First-principles data

| Crystal | Symmetry | Method | Result |
|---|---|---|---|
| Y5In2Si2 | Cmce | r²SCAN | avg. Bader charge (Y) 1.50 e; avg. Bader charge (In) -1.69 e; avg. Bader charge (Si) -2.05 e |
| BaMn(PO4)2 | C2/m | r2SCAN+U | avg. Bader charge (Ba) 1.72 e; avg. Bader charge (Mn) 2.15 e; avg. Bader charge (P) 3.88 e; avg. Bader charge (O) -1.45 e |
| SrNiF6 | R-3 | r2SCAN+U | avg. Bader charge (Sr) 1.78 e; avg. Bader charge (Ni) 1.89 e; avg. Bader charge (F) -0.61 e |
| Mn2CoAl3 | P4/mmm | r²SCAN | avg. Bader charge (Mn) -0.51 e; avg. Bader charge (Co) -2.39 e; avg. Bader charge (Al) 1.14 e |
| Cs4La3YO8 | R-3m | r²SCAN | avg. Bader charge (Cs) 0.79 e; avg. Bader charge (La) 2.05 e; avg. Bader charge (Y) 2.19 e; avg. Bader charge (O) -1.44 e |
| C5H6N2O5 | P-1 | r2SCAN+rVV10 | avg. Bader charge (C) 1.15 e; avg. Bader charge (H) 0.53 e; avg. Bader charge (O) -1.25 e; avg. Bader charge (N) -1.34 e |
| LaY3Au2 | Pmc21 | r²SCAN | avg. Bader charge (La) 1.13 e; avg. Bader charge (Y) 1.47 e; avg. Bader charge (Au) -2.77 e |
| Y2TiPt3Si4 | P-4m2 | r²SCAN | avg. Bader charge (Y) 1.79 e; avg. Bader charge (Ti) 1.31 e; avg. Bader charge (Pt) -2.16 e; avg. Bader charge (Si) 0.40 e |
| IrCuZn3 | C2/m | r²SCAN | avg. Bader charge (Ir) -0.97 e; avg. Bader charge (Cu) -0.06 e; avg. Bader charge (Zn) 0.34 e |
| Sr2Zn(BO3)2 | C2/m | r²SCAN | avg. Bader charge (Sr) 1.64 e; avg. Bader charge (Zn) 1.41 e; avg. Bader charge (B) 2.39 e; avg. Bader charge (O) -1.58 e |
| LaYMg3 | Imma | r²SCAN | avg. Bader charge (La) 0.27 e; avg. Bader charge (Y) 0.94 e; avg. Bader charge (Mg) -0.41 e |
| CaYMg2 | P4/mmm | r²SCAN | avg. Bader charge (Ca) 1.21 e; avg. Bader charge (Y) 0.91 e; avg. Bader charge (Mg) -1.06 e |
| SrPd5Sn3 | Cmcm | r²SCAN | avg. Bader charge (Sr) 1.46 e; avg. Bader charge (Pd) -0.55 e; avg. Bader charge (Sn) 0.42 e |
| C4H5N5O2 | P21/c | r2SCAN+rVV10 | avg. Bader charge (C) 0.94 e; avg. Bader charge (H) 0.57 e; avg. Bader charge (O) -1.25 e; avg. Bader charge (N) -0.83 e |
| CaLaRh5As2 | P4/mmm | r²SCAN | avg. Bader charge (Ca) 1.46 e; avg. Bader charge (La) 1.40 e; avg. Bader charge (Rh) -0.51 e; avg. Bader charge (As) -0.17 e |
| NiCu4Zn4 | I4/mmm | r²SCAN | avg. Bader charge (Ni) -0.17 e; avg. Bader charge (Cu) -0.10 e; avg. Bader charge (Zn) 0.14 e |